| crystal | symmetry | case | theory | remark | result | measured |
|---|---|---|---|---|---|---|
| PbMgGe2Cl14 | P-31c | - | vdW-DF-cx | - | net moment 0.00 μB/atom | - |
| B1 BaO | - | - | DFT-r2SCAN | - | shear modulus 37 GPa; Young's modulus 96 GPa | shear modulus = 35.37 GPa (rock salt, 298 K, adiabatic, Hill average of single-crystal constants, ultrasonic pulse) |
| Ca₂PI | R3̄m, no. 166 | - | r2SCAN+rVV10 | - | computed band gap 1.90 eV | - |
| Ca₂MgGa₂ | P4/mbm, no. 127 | - | DFT-r2SCAN | - | computed band gap 0.00 eV | - |
| La₈Co₃Ga₅O₂₄ | R3̄, no. 148 | - | r2SCAN+U | - | volume 11.5 Å³/atom | - |
| cubic CsPbCl₃ | - | - | r2SCAN+rVV10 | - | net moment 0.00 μB/atom | - |
| CsZn2AlS4 | Ima2 | (100) surface, another cut | r2SCAN+rVV10 | may be polar | surface energy 0.64 J/m2 | - |
| SrPo | Fm3̄m, no. 225 | point defect Na_Sr | the study of a defect (r2SCAN+rVV10, against HSE06's band edges, with one trapped carrier's self-interaction removed) | - | defect's formation energy in mid-gap, under the growth that favours it -0.06 eV | - |
| Rh₂ZrTe₄ | C2/m, no. 12 | - | r2SCAN+rVV10 | - | volume 24.5 Å³/atom | - |
| PbTaF₇ | C2/c, no. 15 | - | DFT-r2SCAN | - | energy of formation -3.20 eV/atom | - |
| LiVO2(OH)2 | P21 | - | DFT-r2SCAN | - | energy of formation -1.92 eV/atom | - |
| Cs3CdBr4Cl | I4/mcm | - | r2SCAN+rVV10 | - | volume 38.0 Å³/atom | - |
| hexagonal close-packed Lu(101̄1) slab | - | - | DFT-PBE | - | surface energy 1.11 J/m2 | - |
| LaMgSi(0 0 1) slab | P4/nmm, no. 129 | - | DFT-r2SCAN | - | work function 2.68 eV | - |
| ZrSnTe | P4/nmm, no. 129 | - | r2SCAN+rVV10 | - | density 7.71 g/cm³; energy above competing phases -51 meV/atom; cohesive energy 4.81 eV/atom; states at Fermi level 0.22 per eV per atom | density = 7.826 g/cm³ (tetragonal, calculated from X-ray cell) |
| MgIrSn | P4/nmm, no. 129 | - | DFT-r2SCAN | - | energy of formation -0.29 eV/atom | - |